crystal	functional	remark	result
AgGaS₂(110) [I4̄2d]/CdSiAs₂(110) [I4̄2d] stack	r2SCAN+rVV10 with HSE06 band edges	this method missed its lab check	ΔEv (AgGaS₂ relative to CdSiAs₂) -0.90 eV; ΔEc (AgGaS₂ relative to CdSiAs₂) -0.08 eV
InP(110) [F4̄3m]/Cu₃VS₄(110) [P4̄3m] stack	r2SCAN+rVV10 with HSE06 band edges	-	ΔEv (InP relative to Cu₃VS₄) 0.02 eV; ΔEc (InP relative to Cu₃VS₄) -0.60 eV